First-principles data

Within PBE, a two-dimensional structure of Ga$_{3}$TeS$_{2}$ (uniaxial strain of +3% in the sheet plane, transverse to the shortest primitive vector) is found to have a strain energy E$_{s}$ of 5.381 meV/atom and a σ$_{2D}$ (uniaxial, tensile positive) of 1.874 N/m.
GeSiO4 [P21] (+3% biaxial strain in the (001) plane) was studied in PET-MAD-S 1.6 (machine-learned potential), where its strain energy E$_{s}$ equals 3.989 meV/atom and its mean in-plane normal stress in the tension-positive convention equals 1.447 GPa.
Within PET-OMAD-S (machine-learned potential), Ge$_{3}$Si [C2/m, monoclinic] (+0.8% biaxial strain parallel to (100)) is found to have a strain energy E$_{s}$ of 1.376 meV/atom and a mean in-plane normal stress in the tension-positive convention of 1.233 GPa.
TiN [P63/mmc] (+2% uniaxial strain along [11-20], other dimensions held) was studied in CHGNet 0.3.0 (machine-learned potential), where its strain energy E$_{s}$ equals 3.540 meV/atom and its uniaxial stress (tension positive) equals 5.687 GPa.
Cs$_{4}$HfSnCl$_{12}$ [R-3m, rhombohedral] (-1.5% biaxial strain parallel to (10-10)) was studied in LDA, where its strain energy E$_{s}$ equals 1.635 meV/atom and its mean in-plane normal stress in the tension-positive convention equals -0.658 GPa.
Within PBE, PbSnSSe [Pmm2, orthorhombic] (-2.25% biaxial strain parallel to (001)) is found to have a strain energy E$_{s}$ of 8.581 meV/atom and a mean in-plane normal stress in the tension-positive convention of -2.112 GPa.
Within revPBE, tetragonal LaOF [P4/nmm] (-3.6% uniaxial strain along [110]) is found to have a strain energy E$_{s}$ of 12.06 meV/atom and a uniaxial stress (tension positive) of -6.327 GPa.
MgZnSi$_{2}$O$_{6}$ [Cm, monoclinic] (uniaxial [010] strain of -1%) was studied in PBEsol, where its strain energy E$_{s}$ equals 1.063 meV/atom and its uniaxial stress (tension positive) equals -3.137 GPa.
scheelite-type silver(I) perrhenate (+2.4% biaxial strain parallel to (100)) was studied in PBEsol, where its strain energy E$_{s}$ equals 2.709 meV/atom and its mean in-plane normal stress in the tension-positive convention equals 1.450 GPa.
SrHfRu$_{4}$Si$_{4}$ [C2/m, monoclinic] (+0.8% biaxial strain parallel to (010)) was studied in PET-MAD-S 1.6 (machine-learned potential), where its strain energy E$_{s}$ equals 1.540 meV/atom and its mean in-plane normal stress in the tension-positive convention equals 1.921 GPa.
Within SevenNet-l3i5 (machine-learned potential), Al3As2Sb [P3m1] (+0.75% uniaxial strain along [1-100]) is found to have a strain energy E$_{s}$ of 0.324 meV/atom and a uniaxial stress (tension positive) of 0.542 GPa.
Within SevenNet-0 (machine-learned potential), HfZrTi4N6 [C2/m] (+2.4% uniaxial strain along [001]) is found to have a strain energy E$_{s}$ of 4.527 meV/atom and a uniaxial stress (tension positive) of 5.966 GPa.
Within CHGNet 0.3.0 (machine-learned potential), half-Heusler TiPtSn (+3% biaxial strain parallel to (001)) is found to have a strain energy E$_{s}$ of 7.050 meV/atom and a mean in-plane normal stress in the tension-positive convention of 2.220 GPa.
InGa$_{3}$B$_{4}$O$_{12}$ [R32, rhombohedral] (under biaxial strain of -2.4% in the (0001) plane, other dimensions fixed) was studied in MACE-MPA-0+D3(BJ) (machine-learned potential), where its strain energy E$_{s}$ equals 20.33 meV/atom and its mean in-plane normal stress in the tension-positive convention equals -14.95 GPa.
rock-salt LaTe [Fm-3m] (+1.5% biaxial strain in the (110) plane, other dimensions held) was studied in PET-OMat-S (machine-learned potential), where its strain energy E$_{s}$ equals 5.528 meV/atom and its mean in-plane normal stress in the tension-positive convention equals 1.662 GPa.
GeSi$_{2}$N$_{4}$ [Cc, monoclinic] (-1% biaxial strain parallel to (010)) was studied in GFN1-xTB (tight binding), where its strain energy E$_{s}$ equals 2.465 meV/atom and its mean in-plane normal stress in the tension-positive convention equals -3.616 GPa.
Within PET-MAD-S 1.6 (machine-learned potential), AlB$_{4}$N$_{5}$ [R3m, rhombohedral] (under biaxial strain of +2% in the (10-10) plane, other dimensions fixed) is found to have a strain energy E$_{s}$ of 14.01 meV/atom and a mean in-plane normal stress in the tension-positive convention of 15.80 GPa.
LaYLu$_{2}$O$_{6}$ [Pm, monoclinic] (uniaxial [100] strain of -2%) was studied in r²SCAN, where its strain energy E$_{s}$ equals 2.444 meV/atom and its uniaxial stress (tension positive) equals -2.560 GPa.
Pt$_{2}$CuAl$_{6}$ [I4/mmm, tetragonal] (+1.5% biaxial strain parallel to (001)) was studied in MACE-MPA-0 (machine-learned potential), where its strain energy E$_{s}$ equals 2.997 meV/atom and its mean in-plane normal stress in the tension-positive convention equals 1.906 GPa.
zinc telluride (ZnTe) [P6$_{4}$22, hexagonal] (+2.25% biaxial strain parallel to (0001)) was studied in r²SCAN, where its strain energy E$_{s}$ equals 6.476 meV/atom and its mean in-plane normal stress in the tension-positive convention equals 1.958 GPa.
Within PET-OMat-S+D3(BJ) (machine-learned potential), 1T-hafnium(IV) sulfide [P-3m1, trigonal] (+1% biaxial strain parallel to (0001)) is found to have a strain energy E$_{s}$ of 2.182 meV/atom and a mean in-plane normal stress in the tension-positive convention of 1.628 GPa.
Within GFN1-xTB (tight binding), Ge3Si5 [Cmm2] (+1.6% uniaxial strain along [010], other dimensions held) is found to have a strain energy E$_{s}$ of 2.456 meV/atom and a uniaxial stress (tension positive) of 2.116 GPa.
Within GFN1-xTB (tight binding), zinc-blende aluminum monophosphide (-1% biaxial strain parallel to (001)) is found to have a strain energy E$_{s}$ of 1.397 meV/atom and a mean in-plane normal stress in the tension-positive convention of -1.060 GPa.
Within PET-OMat-S (machine-learned potential), Fe$_{5}$Ni$_{3}$ [C2, monoclinic] (uniaxial [010] strain of -4.5%) is found to have a strain energy E$_{s}$ of 9.808 meV/atom and a uniaxial stress (tension positive) of -5.244 GPa.